Calculated properties

[LDA] ordered Ga₀.₂Al₀.₈As [No. 160], (112̄0) surface plane, 6.1 Å film: calculated bandgap energy = 0.33 eV
[rev-vdW-DF2] α-PbO [P4/nmm]: calculated bandgap energy = 1.31 eV [expt.: band gap = 1.92 eV (α-PbO litharge, tetragonal)]
[WC] ordered Sn₀.₂₅Ge₀.₇₅O₂ [No. 21] (remark: doubtful: it includes the strain energy of another functional's geometry): mixing enthalpy with respect to I41/amd SnO₂ and I41/amd GeO₂ = 35.59 meV per atom
[PBE] wurtzite SiGe [P63mc], (11-20) surface, 11.9 Å film, hydrogen-capped: E_vac − E_CBM = 3.36 eV